Simulation summary

TaWMo2 (Imm2), (010) surface, 9.0 Å film | TM (remark: doubtful: it includes the strain energy of another functional's geometry) | surface formation energy 3.43 J/m^2
Al$_2$As$_5$Ga$_3$(100) surface (I$\bar{4}$m2), film thickness 4.0 Å | LDA (remark: doubtful: it includes the strain energy of another functional's geometry) | surface formation energy 0.72 J/m^2
AlBInSb$_3$(010) surface (Cm), film thickness 6.2 Å | r²SCAN | surface formation energy 0.57 J/m^2
Ti2Ga3 (P4/m), (100) surface, 15.5 Å film | HSE06 (remark: doubtful: it includes the strain energy of another functional's geometry) | surface formation energy 1.73 J/m^2
RhPd8 (I4/mmm), (110) surface, 11.6 Å film | r2SCAN+SOC (remark: doubtful: it includes the strain energy of another functional's geometry) | surface formation energy 1.73 J/m^2
CoCu$_5$Pt$_4$(001) surface (P$\bar{1}$), film thickness 11.3 Å | HSE06 (remark: doubtful: it includes the strain energy of another functional's geometry) | surface formation energy 1.80 J/m^2
CuRh$_3$(11$\bar{2}$0) surface (R$\bar{3}$m), film thickness 8.0 Å | LDA (remark: doubtful: it includes the strain energy of another functional's geometry) | surface formation energy 2.80 J/m^2
CaS$_2$Y(11$\bar{2}$0) surface (P6$_3$/mmc), film thickness 5.8 Å | HSE06 (remark: doubtful: it includes the strain energy of another functional's geometry) | surface formation energy 1.00 J/m^2
InNiO$_3$(001) surface (Pnma), film thickness 10.2 Å | r²SCAN | surface formation energy 1.51 J/m^2
SrIr2Si2 (I4/mmm), (100) surface, 16.4 Å film | r²SCAN | surface formation energy 1.72 J/m^2
AsHRb$_2$Zn(010) surface (P2$_1$/m), film thickness 8.4 Å | LDA (remark: doubtful: it includes the strain energy of another functional's geometry) | surface formation energy 0.48 J/m^2
FeSiY(100) surface (P4/nmm), film thickness 12.0 Å | rev-vdW-DF2 (remark: doubtful: it includes the strain energy of another functional's geometry) | surface formation energy 1.94 J/m^2
P$_6$Sc$_5$Zr(010) surface (C2/m), film thickness 16.7 Å | BEEF-vdW (remark: doubtful: it includes the strain energy of another functional's geometry) | surface formation energy 1.53 J/m^2
Hf2ZrCoCu2Al3 (Amm2), (010) surface, 5.6 Å film | r²SCAN | surface formation energy 2.22 J/m^2
CsCuF$_3$(100) surface (I4/mcm), film thickness 6.5 Å | rev-vdW-DF2 (remark: doubtful: it includes the strain energy of another functional's geometry) | surface formation energy 0.36 J/m^2
double perovskite Ca2FeOsO6 (P21/c), (010) surface, 5.5 Å film | r2SCAN+rVV10 (remark: doubtful: it includes the strain energy of another functional's geometry) | surface formation energy 1.60 J/m^2
AlLiRb2H6 (Fm-3m, cubic), (110)-oriented surface, slab thickness = 8.4 Å | HSE06 | surface formation energy 0.35 J/m^2
Cu$_5$PtSc$_6$(010) surface (Cmmm), film thickness 6.8 Å | r²SCAN | surface formation energy 1.47 J/m^2
Sb$_4$Se$_3$Te$_3$(001) surface (Immm), film thickness 10.8 Å | PET-OMAD-S (machine-learned potential) | surface formation energy 0.19 J/m^2
Ca$_4$LaSe$_5$(001) surface (I4/mmm), film thickness 14.8 Å | HISS (remark: doubtful: it includes the strain energy of another functional's geometry) | surface formation energy 0.43 J/m^2
In$_2$PdSn$_4$Sr$_2$(101) surface (I4/mmm), film thickness 22.7 Å | r2SCAN+D3(BJ)-ATM | surface formation energy 0.61 J/m^2
LaAgCuGe2 (I-4m2), (100) surface, 8.5 Å film | PBEsol | surface formation energy 1.34 J/m^2
ZrInSn2 (P4/mmm), (110) surface, 8.2 Å film | MACE-MPA-0 (machine-learned potential) | surface formation energy 0.64 J/m^2
Cu$_2$GeHgS$_3$Te(010) surface (Cm), film thickness 7.9 Å | PET-MAD-S 1.6 (machine-learned potential) | surface formation energy 0.37 J/m^2